Simulation summary

formula	symmetry	method	mean distance from the P site to its 6 nearest neighbours [Å]
monoclinic P$_{8}$S$_{5}$Se	C2/m	r²SCAN+D3(BJ)	2.660